## O2_ad → 2 O_ad on Ru(0001) with a preadsorbed O layer of 11.8 atoms nm⁻², lateral cell area: 1.02 nm²
r2SCAN+rVV10//rev-vdW-DF2 results
remark: not checked against measurements
reaction energy with each species adsorbed separately: -2.84 eV

## Mo(CO)(NO)* dissociation into Mo(CO)* and NO* on Mo(110)
RPBE//rev-vdW-DF2 results
remark: this method puts whole depositions too far uphill
reaction energy with each species adsorbed separately: 0.39 eV